Task: estimate the rev-vdW-DF2 result for the reaction Ir(EtCp)(chd)* → Ir(chd)* + (EtCp)* on Ir(111) precovered with 5.0 O per nm² (1.61 nm² cell, chd: 1,3-cyclohexadiene) (remark: this method missed its lab check on clean surfaces' barriers; any barrier to entering the layer is left out; DFT didn't follow the whole path).
Answer: energy of the transition state relative to the gas-phase reactant -0.39 eV